With PBE0-D3(BJ)/SMD//B3LYP-D4, we obtain for the aqueous cleavage of the Si-O bond of SiF-O at a corner of the cube Si8O12, whose other corners bear H (a cluster model of SiO2) by HF2⁻ (3 further explicit waters, etchant at 1 mol/L, associative path) (remark: this method missed its lab check) a free energy of activation ΔG<sub>act</sub> (25 °C, max. rise from reactants or any prior minimum) of 58.6 kJ/mol and a common logarithm of the transition-state theory (TST) rate per bond per second in 1 molar etchant at 25 °C of 2.5.
Calculations on the aqueous oxidation of the Si-P bond of SiH2(OH)-PH2 (a cluster model of phosphorus-doped silicon) by H2O2 with HF (microsolvated by 3 additional waters, 1 M etchant with its components preassociated, oxidation via a stepwise route) with DLPNO-CCSD(T)/CBS//B3LYP-D4 plus ωB97M-V/SMD solvation (remark: this method missed its lab check) yield a free energy of activation ΔG<sub>act</sub> (25 °C, max. rise from reactants or any prior minimum) of 85.4 kJ/mol and a log10 k (Eyring, per bond, k in s⁻¹, 25 °C, 1 M preassociated etchant) of -2.2.
With r²SCAN-D4/SMD//B3LYP-D4, we obtain for H<sub>2</sub>O<sub>2</sub>/HCl oxidation of the Ge-H bond in the germanium cluster model GeH<sub>2</sub>(GeH<sub>3</sub>)-H, in water (1 mol dm⁻³ preassociated etchant, 3 further water molecules treated explicitly, oxidation in one elementary step) (remark: this method missed its lab check; B3LYP-D4 and ωB97M-V disagree, so the saddle may be misplaced; ωB97M-V's barriers for Ge and SiGe are far above those from measured etch rates) a free energy of activation ΔG<sub>act</sub> (25 °C, max. rise from reactants or any prior minimum) of 75.7 kJ/mol and a log10 k (Eyring, per bond, k in s⁻¹, 25 °C, 1 M preassociated etchant) of -0.5.
With ωB97M-V/C-PCM//B3LYP-D4, we obtain for the reaction SiH<sub>2</sub>(SiH<sub>3</sub>)-SiH<sub>3</sub> + H2O (Si-Si cleavage, aqueous, Si cluster model) (direct reaction in pure water with no adduct, 4 more waters included explicitly, alternative to the lowest route found) (remark: this method missed its lab check) a free energy of activation ΔG<sub>act</sub> (25 °C, max. rise from reactants or any prior minimum) of 139.6 kJ/mol.